DFT results

formula & system & theory & remark & log10(r/s⁻¹) per free site from the gas at 1 Torr and 100 °C & log10(r/s⁻¹) per free site from the gas at 1 Torr and 200 °C & log10(r/s⁻¹) per free site from the gas at 1 Torr and 300 °C & log10(r/s⁻¹) per free site from the gas at 1 Torr and 400 °C \\
\hline
(101) face of α-cristobalite (SiO2) bearing 4.9 single silanols (≡Si–OH) per square nanometre & reaction O-AlMeCl* + H2 → O-AlHCl* + CH4 (co-reactant's ligand exchange; following O-H* + AlMe2Cl → O-AlMeCl* + CH4; the grafted Al is bonded to one O and one OH of the surface), calculated in a cell of 1.63 square nanometers & transition-state theory on RPBE//r2SCAN+rVV10 & r2SCAN+rVV10 missed its lab check on barriers & -24.2 & -18.3 & -14.6 & -11.9 \\